First-principles data

We ran TASK on oxygen vacancy near the interface of silicon (001) with HfO₂ (0.3 Å into the amorphous HfO2 from interface 1, the upper (001) face of Si against HfO2) (remark: one site in one model; one charge is only metastable; the defect moves or rebonds away from this site; a nearby site is lower; the same calculation in HSE06 missed its lab check) and found that its +1/0 trap level above the silicon valence band edge is -0.78 eV.

We ran scalar-relativistic ωB97M-V on an isolated neutral Sc–Pb atom pair (lowest electronic state found, relative to the separated-atom limit) (remark: not checked against measurements) and found that its interatomic potential at 0.7 Å is 763.5 eV, its interatomic potential at 0.8 Å is 462.8 eV and its interatomic potential at 0.9 Å is 293.3 eV.